According to r²SCAN, a helium interstitial (He_i) in intermetallic Sc6Os6Ga16Al (Fm-3m, No. 225) has a binding energy (BE) of one additional He atom of -0.46 eV, a relaxation volume of one He interstitial of 5.6 Å³ and a net cell magnetic moment change ΔM for one added He atom of 0.00 μ_B.

At the r²SCAN level, interstitial He in Ti9C6Sb2 (C2/m) shows a binding energy (BE) of one additional He atom of -0.67 eV, a relaxation volume of one He interstitial of 0.1 Å³ and a net cell magnetic moment change ΔM for one added He atom of 1.14 μ_B.

According to r²SCAN, a helium interstitial (He_i) in hafnium zirconium carbide (HfZr4C4) (I4/m, No. 87) (remark: in a cell of 18 atoms) has a binding energy (BE) of one additional He atom of -2.44 eV and a relaxation volume of one He interstitial of 3.9 Å³.

According to r²SCAN, a helium interstitial (He_i) in sodium zirconium nitride (Na2Zr7N10) (P2_1/m, No. 11) has a binding energy (BE) of one additional He atom of -0.63 eV, a relaxation volume of one He interstitial of 1.7 Å³ and a net cell magnetic moment change ΔM for one added He atom of 0.00 μ_B.

According to r²SCAN, a helium interstitial (He_i) in intermetallic YPt2Ga (P6_3/mmc, No. 194) (remark: in a cell of 24 atoms) has a binding energy (BE) of one additional He atom of -1.39 eV and a relaxation volume of one He interstitial of 4.1 Å³.

According to r²SCAN, a helium interstitial (He_i) in Al4Ti8CN3 (P-3m1, No. 164) (remark: in a cell of 48 atoms) has a binding energy (BE) of one additional He atom of -3.12 eV and a relaxation volume of one He interstitial of 4.7 Å³.

At the r²SCAN level, a helium interstitial (He_i) in yttrium tungsten carbide (Y2WC2) (C2/c, No. 15) (remark: in a cell of 20 atoms) shows a binding energy (BE) of one additional He atom of -1.82 eV and a relaxation volume of one He interstitial of 5.2 Å³.

According to r2SCAN+rVV10, a helium interstitial (He_i) in Nb3SeS3 (P6_3/m, No. 176) has a binding energy (BE) of one additional He atom of 0.04 eV, a relaxation volume of one He interstitial of -0.2 Å³ and a net cell magnetic moment change ΔM for one added He atom of 0.00 μ_B.

According to r²SCAN, a helium interstitial (He_i) in titanium tantalum zinc carbide (Ti2TaZnC2) (P6_3/mmc, No. 194) has a binding energy (BE) of one additional He atom of -1.15 eV, a relaxation volume of one He interstitial of 5.7 Å³ and a net cell magnetic moment change ΔM for one added He atom of 0.00 μ_B.

According to r²SCAN, interstitial He in Pd3Al4 (R-3m) (remark: in a cell of 21 atoms) has a binding energy (BE) of one additional He atom of -1.39 eV and a relaxation volume of one He interstitial of 4.5 Å³.

At the r²SCAN level, interstitial He in Gd2Zr2O7 (Fd-3m) shows a binding energy (BE) of one additional He atom of -1.01 eV, a relaxation volume of one He interstitial of 3.3 Å³ and a net cell magnetic moment change ΔM for one added He atom of 0.00 μ_B.

At the r²SCAN level, a helium interstitial (He_i) in Ir2Y2CaGeSi2 (Cmcm, No. 63) shows a binding energy (BE) of one additional He atom of -1.04 eV, a relaxation volume of one He interstitial of 2.7 Å³ and a net cell magnetic moment change ΔM for one added He atom of 0.00 μ_B.

At the r²SCAN level, a helium interstitial (He_i) in hafnium zirconium oxide (HfZr3O8) (P-1, No. 2) (remark: in a cell of 24 atoms) shows a binding energy (BE) of one additional He atom of -1.24 eV and a relaxation volume of one He interstitial of 2.5 Å³.

According to DFT-LDA, a helium interstitial (He_i) in sodium tantalum tin carbide (NaTa7Sn2C6) (R3m, No. 160) has a binding energy (BE) of one additional He atom of -0.72 eV, a relaxation volume of one He interstitial of 2.4 Å³ and a net cell magnetic moment change ΔM for one added He atom of 0.00 μ_B.

At the r²SCAN level, interstitial He in Sc6(CN2)3N4 (R-3m) shows a binding energy (BE) of one additional He atom of -0.49 eV, a relaxation volume of one He interstitial of 2.2 Å³ and a net cell magnetic moment change ΔM for one added He atom of 0.00 μ_B.

At the r²SCAN level, a helium interstitial (He_i) in Ti6ON2 (P-31m, No. 162) shows a binding energy (BE) of one additional He atom of -2.56 eV, a relaxation volume of one He interstitial of 3.8 Å³ and a net cell magnetic moment change ΔM for one added He atom of 0.00 μ_B.